Crystal  Theory  Remark  Hirshfeld atomic charge q(Cu) in the product [e]
gas-phase oxidative addition CuCp + HI → CuHCpI  ωB97X-D3(BJ)  a species has a lower, rearranged form; a species is a high-lying triplet, not what would really form  0.35